Computed values

crystal, symmetry, system, functional, result
Pb2TiSnO6, I4mm, -1% uniaxial strain along [100], DFT (PBEsol), volume per atom 13 Å³/atom
MgZnGe2O6, R3, on the lattice of MgZnSn2O6, SevenNet-0 (machine-learned potential), K0 62 GPa